Calculated properties

DFT (PBEsol) run on ordered Mg0.5Zn0.5S (P3m1, no. 156), (11-20) facet, 9.7 Å thin film finished: γ_surf = 0.51 J/m2
DFT (r2SCAN) run on MgPd2As (Cmcm, no. 63), (001) facet, 10.8 Å thin film finished: γ_surf = 1.36 J/m2